Calculated properties

h-BN (P63/mmc), Al atom occupying a B lattice site, at the measured lattice, charge -1, spin 1/2, about Cs symmetry, nucleus: N with 3 B at 1.44 to 1.50 Å, 1.5 Å from the atom with the most spin by HSE06 (remark: this charge is never the stable one) => principal ¹⁴N hyperfine value (smallest in size) 21.5 MHz, principal ¹⁴N hyperfine value (middle in size) 21.9 MHz, principal ¹⁴N hyperfine value (largest in size) 33.8 MHz, core-polarization part of the isotropic ¹⁴N hyperfine coupling -3.19 MHz
VSi2 (P6222), freestanding 1.07 nm (10-11) film, 23 atomic layers, symmetric Si termination, as-cut d12 = 0.60 Å to the subsurface Si layer, T = 300 K, I ∥ [1-210], atomic-sphere projection by r2SCAN (remark: magnetic here, unlike the bulk, perhaps spuriously; functionals differ widely on its moments) => share of the ballistic conductance (layer 1 from the top, Si) 0.8 %, share of the ballistic conductance (layer 2 from the top, Si) 1.4 %, share of the ballistic conductance (layer 3 from the top, Si) 1.3 %, share of the ballistic conductance (layer 4 from the top, V/Si) 9.3 %, share of the ballistic conductance (layer 5 from the top, V) 7.8 %, share of the ballistic conductance (layer 6 from the top, V/Si) 9.6 %
SiHCl3 adsorbed on silicon-terminated PtSi(011) (lattice axes b < a < c) with a precoverage of 5.1 F per nm², periodic surface cell of 1.58 square nanometres by r²SCAN+rVV10//rev-vdW-DF2 (remark: the same calculation in rev-vdW-DF2 missed its lab check on clean surfaces) => adsorption energy (negative if bound) -0.43 eV, change in adsorption energy from the clean surface (positive if weaker) -0.01 eV
hydroxylated wurtzite ZnO(0001) with a bridging OH density of 5.6 × 10¹⁴ cm⁻², N atom (bonded to 2 C and Hf; one of 2 alike) of intact adsorbed Hf(NMe2)4, coverage 0.92 × 10¹⁴ cm⁻² by PBEsol ΔSCF on r²SCAN+rVV10 geometries (remark: not checked against measurements; the slab has an unscreened polarization field; a bond of the surface opens) => core-level N 1s binding-energy shift (relative to N bonded to 2 C and Hf in gaseous Hf(NMe2)4) -2.56 eV
polar-face SiO2/4H-SiC structure with one Si atom near the interface replaced by Al, 4H-SiC(000-1)/SiO2, C face, interface 2, 1.4 Å inside the SiC, site coordination 4 C by HSE06 (remark: one site in one model; this method missed its lab check) => transition level above valence band of 4H-SiC (0/-1) 0.90 eV, transition level below conduction band of 4H-SiC (0/-1) 2.24 eV, transition level above valence band of amorphous SiO2 (0/-1) 3.26 eV, transition level below conduction band of amorphous SiO2 (0/-1) 4.21 eV
gaseous Lu(OH), name: hydroxolutetium by binary-encounter-Bethe (BEB) theory on G0W0 levels//ωB97X-D3(BJ) (remark: not checked against measurements) => peak total electron-impact ionization cross section 7.47 Å², electron energy at the peak of the ionization cross section 68 eV
alpha-quartz SiO2 (P3221), B at an interstitial site, total spin moment of 0 μB in the -1 charge state and 1 μB in the -2 charge state, with a metastable structure in the -2 charge state by HSE06 (remark: such energies were too low in their lab check) => vertical photoionization energy (electron release from charge -2) 1.58 eV, vertical emission energy if radiative (hole capture at charge -2) 6.24 eV
the aqueous equilibrium [Mn(C6H6O7)(H2O)3] + H2O ⇌ [Mn(C6H5O7)(H2O)4]⁻ + H⁺, ligand, in any protonation state: citrate by PBE0-D3(BJ)/SMD//B3LYP-D4 with no outer waters and a literature proton hydration energy (remark: the same calculation in ωB97M-V/SMD missed its lab check; the method's mean absolute error on like measurements is 4.1 log units) => pKa at 25 °C 10.5
reaction of the OH⁻ anion with Zr(OH)3–OZr(OH)3 (model compound for ZrO2) that cleaves the Zr–O linkage in water, hydrolysis reaction, 3 additional explicit waters, etchant concentration 1 mol/L by PBE0-D3(BJ)/SMD//B3LYP-D4 (remark: this method missed its lab check; the metal has fewer neighbors than in many solids, so may react far more easily than its film; the metal may hold too few waters; ωB97M-V's barriers on metals are below measured ones; forms with a further bridge, which can be much lower, were left out) => Gibbs energy barrier at 25 °C (largest rise from the reactants or any minimum reached first) 40.9 kJ/mol, log10 of the Eyring rate per bond in s⁻¹ (25 °C, 1 mol/L of etchant) 5.6
amorphous ternary oxide containing indium and zinc in a mole ratio of 1 to 3, O atom (bonded to 1 In and 2 Zn; to 2 In and 2 Zn without the defect; 1.66 Å from the defect) at interstitial H (charge +1; as a hydroxyl; nearest metals Zn at 2.3 Å, Zn at 2.5 Å, In at 2.8 Å, In at 2.8 Å and In at 3.0 Å) by LAK on r²SCAN geometries (remark: such values missed their lab check; a learned potential made the glass; includes a lasting rearrangement of the glass) => quadrupole coupling C_Q of ¹⁷O 3.68 MHz
wurtzite GaN (P63mc), Ca on Ga's site next to Mn on Ga's site, charge +1, spin 1, about Cs symmetry, nucleus: Ga with 4 N at 1.92 to 2.02 Å, 3.17 Å from the atom with the most spin, mean of 2 alike by HSE06 (remark: the isotropic part lacks core polarization) => isotropic ⁶⁹Ga hyperfine coupling a 26.5 MHz, axial ⁶⁹Ga hyperfine coupling b (A∥ = a + 2b) 1.93 MHz
4H-SiC, Al–O defect pair (Al_Si–O_C), 4H polytype, -1 charge state, Si site with 4 C neighbors at 1.88–1.89 Å and C site with 4 Si neighbors at 1.88–1.90 Å by r2SCAN => Bader charge of C (one atom 2.2 Å from the defect's centre) -2.75 e, Bader charge of Si (mean over 2 atoms 2.3 Å from the defect's centre) 2.80 e, Bader charge of C (mean over 2 atoms 2.6 Å from the defect's centre) -2.79 e, Bader charge of Si (one atom 2.7 Å from the defect's centre) 1.64 e, Bader charge of C (one atom 2.8 Å from the defect's centre) -2.75 e, Bader charge of Si (one atom 2.9 Å from the defect's centre) 2.73 e
aqueous cleavage of the Sn-O bond of Sn(CH3)2(OH)-OSn(OH)2CH3 (a cluster model of a tin-oxo resist) by HF with H3O⁺, pathway with the new ligand coordinating to the metal first, 3 additional explicit waters, preformed etchant complex at 1 mol/L by LC-ωPBE-D3(BJ)/SMD//B3LYP-D4 (remark: this method missed its lab check; a lower path may exist; the metal has fewer neighbors than in many solids, so may react far more easily than its film; the metal may hold too few waters; ωB97M-V's barriers on metals are below measured ones; forms with a further bridge, which can be much lower, were left out) => Gibbs energy barrier at 25 °C (largest rise from the reactants or any minimum reached first) 36.6 kJ/mol, log10 of the Eyring rate per bond in s⁻¹ (25 °C, 1 mol/L of preassociated etchant) 6.4
MgO, Au at an interstitial site, in the lowest-energy configuration along its migration path by r2SCAN (remark: not checked against measurements) => lowest principal value of the elastic dipole (positive if it expands the crystal) (charge +1, Fermi level at the valence band top) 26.2 eV, middle principal value of the elastic dipole (positive if it expands the crystal) (charge +1, Fermi level at the valence band top) 38.7 eV, highest principal value of the elastic dipole (positive if it expands the crystal) (charge +1, Fermi level at the valence band top) 45.1 eV
thermal Ir ALD on Ir(211) with [Ir(hfac)(CO)2] as precursor and H2O as co-reactant, doses: 10 Pa for 2 s then 100 Pa for 10 s, with 5 s purges, hfac: hexafluoroacetylacetonate by a mean-field microkinetic model on RPBE//rev-vdW-DF2 (worse than guessing on published processes) (remark: this model missed its lab check; every site acts as a step edge in the model; the precursor already loosens a ligand as it lands; the model has no sink for the precursor's carbon, so any that stays limits growth; self-limited growth, with solid C favoured) => net Ir growth per cycle (200 °C) 1.1 atoms/nm²
[Hf(C6H6NO6)(OH)(H2O)3](aq), dodecahedral, singlet, ligand bound by 1 amine N and 3 carboxyl O; ligand, in any protonation state: nitrilotriacetate by B3LYP-D4/C-PCM with no outer waters => shortest bond length from Hf to the ligand's carboxyl O 2.139 Å, longest bond length from Hf to the ligand's carboxyl O 2.189 Å, bond length from Hf to the ligand's amine N 2.476 Å, bond length from Hf to hydroxide 2.026 Å, shortest bond length from Hf to water 2.278 Å, longest bond length from Hf to water 2.366 Å
the reaction Al(C2H5)3* → Al(C2H5)2* + C2H5* on Al/Ir-terminated IrAl(110) precovered with 6.8 Cl per nm², 1.02 nm² cell by harmonic transition-state theory on rev-vdW-DF2 (remark: this method missed its lab check on clean surfaces' barriers; any barrier to entering the layer is left out; the saddle is mainly another motion than the bond's breaking; may be too fast, as any rise to the separated fragments isn't counted) => log10 of the reaction probability per collision from the gas (300 °C, if the layer doesn't block it) -0.1
polar orthorhombic (Pca21) ZrO2 with Ga on 3.12% of the cation sites and V on 3.12% of the cation sites, zero stress, single Zr30GaVO64 SQS cell, homogeneous polarization switching with polar and spacer layers interchanged by r²SCAN+rVV10 => mean travel of the anions relative to the cations 0.495 Å, effective charge of an anion over its travel -1.96 e
Al2O3 on InGaZn4O7 (both amorphous), O atom (bonded to 3 Al at 1.73 to 1.82 Å; 3.3 Å from the defect's centre; 4.1 Å into the amorphous Al2O3 from the interface) at an O vacancy with 2 N in place of 2 O beside it (charge +5; spin moment 1 μB; 0.9 Å into the amorphous Al2O3 from the interface) in a stack by PBEsol ΔSCF on HSE06 geometries (remark: atoms' shifts narrowly missed their lab check; one small model of the interface; the mean of any spin-split line; includes a wider rearrangement of the stack; atoms move off their sites) => core-level O 1s binding-energy shift (relative to the same atom without the defect) 2.38 eV
Si, In–Pt defect pair (In_Si–Pt_Si), charge 0, spin 1/2, about Cs symmetry, nucleus: Si with 3 Si at 2.32 to 2.34 Å and 1 In at 2.54 Å, 6.22 Å from the atom with the most spin by DD-PBE0 on HSE06 geometries => net spin on the atom (in its Voronoi cell) 0.051 electrons
*(CH3)3CNH2 → *CH3C(CH2)(CH3)NH2 + *H over Co(0001) by harmonic transition-state theory on rev-vdW-DF2 (remark: this method missed its lab check on barriers) => log10 of the forward rate constant in s⁻¹ (200 °C) 5.0, log10 of the forward rate constant in s⁻¹ (300 °C) 6.2, log10 of the forward rate constant in s⁻¹ (400 °C) 7.2, log10 of the backward rate constant in s⁻¹ (300 °C, per site at unit coverages) 6.9, log10 of the reaction probability per collision from the gas (300 °C) -1.5
Ru(acac)2(CO)2 adsorbed on Al/Ru-terminated RuAl(110), acac: acetylacetonate by detailed balance with unit sticking on rev-vdW-DF2 (remark: this method missed its lab check on binding energies) => log10 of the desorption rate constant in s⁻¹ (200 °C) -11.7, log10 of the desorption rate constant in s⁻¹ (300 °C) -5.8, log10 of the desorption rate constant in s⁻¹ (400 °C) -1.6
initially bare α-MoO3(010), after replacing 3.1 O per nm² by S, reaction O(surface) + H2S(g) → S(surface) + H2O(g), in-plane supercell area: 1.29 nm2 by RPBE//r²SCAN+rVV10 (remark: not checked against measurements; the slab may be too thin) => mean reaction energy (from zero up to this coverage) 0.06 eV, mean reaction energy (from 1.5 per nm² up to this coverage) 0.07 eV
restructured a-Si3N4 with NH2 and NH groups after adsorption of 6.9 HF molecules per nm², in-plane supercell area: 1.16 nm2 by RPBE//r²SCAN+rVV10 (remark: a rebuilt layer, which a real surface needn't reach; one patch of a glass that a learned potential made; the starting surface has a lower form) => shift of the vacuum level from the unmodified surface (against the potential deep in the slab) 0.38 eV